Al2O3 in No. 160, at 7.5 gigapascals by PET-OMAD-S (machine-learned potential) -> enthalpy difference with respect to the C2/m structure 55.66 meV/atom